At the DD-PBE0 on HSE06 geometries level, the complex formed by a substitutional Al impurity at the Zr site and a substitutional F impurity at the O site in ordered Hf₀.₅Zr₀.₅O₂ [Pc] (polar orthorhombic phase, Hf and Zr in alternate (001) planes, charge -1, spin 1/2, on the O site with 1 Hf and 2 Zr at a mean 2.11 Å, about C1 symmetry, nucleus: Zr with 6 O at 2.08 to 2.44 Å and 1 F at 2.47 Å, with the most spin) (remark: hardly checked against measurements for such a metal; the orbital term is left out, and may be large; the isotropic part lacks core polarization) shows a b(⁹¹Zr) (axial hf coupling, A∥ = a + 2b) of -13.1 MHz. At the hybrid DFT (HSE06) level, Ag on Zr's site in monoclinic ZrO2 [P21/c] (charge 0, spin 1/2, about C1 symmetry, nucleus: Zr with 7 O at 2.05 to 2.29 Å, 2.12 Å from the atom with the most spin) (remark: a lower, rearranged state exists; the isotropic part lacks core polarization) shows a b(⁹¹Zr) (axial hf coupling, A∥ = a + 2b) of 0.65 MHz. At the hybrid DFT (HSE06) level, a substitutional Y impurity at the Zr site in zircon-type ZrSiO₄ (charge +1, spin 1, about C1 symmetry, nucleus: Zr with 8 O at 2.06 to 2.31 Å, 7.08 Å from the atom with the most spin) (remark: the isotropic part lacks core polarization) shows a b(⁹¹Zr) (axial hf coupling, A∥ = a + 2b) of 0.27 MHz. According to DD-PBE0 on HSE06 geometries, the complex formed by a substitutional Ta impurity at the Hf site and a substitutional Zr impurity at the Hf site in m-hafnium oxide (charge -1, spin 1, about C1 symmetry, nucleus: Zr with 7 O at 2.06 to 2.29 Å, part of the defect, 3.33 Å from the atom with the most spin) (remark: hardly checked against measurements for such a metal; the isotropic part lacks core polarization) has a b(⁹¹Zr) (axial hf coupling, A∥ = a + 2b) of 0.96 MHz. According to PBEsol on HSE06 geometries, the complex formed by a substitutional Si impurity at the Al site and a substitutional Zr impurity at the Al site in wurtzite aluminum nitride [P6₃mc] (charge +1, spin 1/2, about C1 symmetry, nucleus: Zr with 5 N at 2.03 to 2.73 Å, part of the defect and with the most spin) (remark: hardly checked against measurements for such a metal; the orbital term is left out, and may be large; the isotropic part lacks core polarization) has a b(⁹¹Zr) (axial hf coupling, A∥ = a + 2b) of 16.8 MHz. According to DD-PBE0 on HSE06 geometries, the complex formed by a substitutional Ca impurity at the Al site and a substitutional Zr impurity at the Al site in sapphire (alumina) (charge +2, spin 1, about C1 symmetry, nucleus: Zr with 6 O at 2.00 to 2.10 Å, part of the defect, 5.35 Å from the atom with the most spin) (remark: the isotropic part lacks core polarization) has a b(⁹¹Zr) (axial hf coupling, A∥ = a + 2b) of -0.04 MHz.